When a Ti atom (in C6H18N3Ti; bonded to 3 N, and to 3 N of the surface) of the adsorbed product of the step N-Ti(NEtMe)3* + NH3 → N-Ti(NH2)(NEtMe)2* + HNEtMe (earlier: Ti(NEtMe)4 binds at N-H and loses NEtMe as HNEtMe) on TiN(111), with a full layer of NH in the places of the next N (coverage 1.08 per nm²) is calculated with PBEsol ΔSCF on r2SCAN+rVV10 geometries (remark: its lab check passed, but had no case like this; an idealized termination; the product may have lower forms; less sure for a transition metal in a compound), the Ti 2p3/2 core-level shift with respect to the substrate line is 0.84 eV.
We ran r2SCAN ΔSCF on r2SCAN+rVV10 geometries on a surface Ti atom (bonded to 7 Si, and to F of the adsorbate; level with the adsorbate-free surface's top heavy atom) beside reacted SF4 (split into S (on Si and Ti), 3 × F (on Ti) and F (on Si and Ti)) on clean C54-TiSi2(001) slab (coverage 0.64 per nm²) (remark: its lab check passed, but had no case like this; the thin slab distorts; the surface is metastable, as it has a lower form; other products may be lower) and found that its Ti 2p3/2 core-level shift with respect to the substrate line is 0.52 eV, its Ti 2p3/2 BE shift from the substrate line (initial-state part only) is 0.93 eV and its final-state (screening) contribution to the Ti 2p3/2 binding energy shift from the substrate line is -0.41 eV.
When a surface Ti atom (bonded to 6 O, and to O of the adsorbate; 3.9 Å below the adsorbate-free surface's top heavy atom) beside adsorbed atomic O on hydroxylated (001) surface of anatase TiO2 with 4.7 terminal OH groups per nm² (coverage 0.78 per nm²) is calculated with r2SCAN ΔSCF on r2SCAN+rVV10 geometries (remark: the real surface's full reconstruction is left out; a bond of the surface opens; less sure for a transition metal in a compound), the Ti 2p3/2 core-level shift with respect to the substrate line is -0.07 eV, the Ti 2p3/2 BE shift from the substrate line (initial-state part only) is 0.07 eV and the final-state (screening) contribution to the Ti 2p3/2 binding energy shift from the substrate line is -0.14 eV.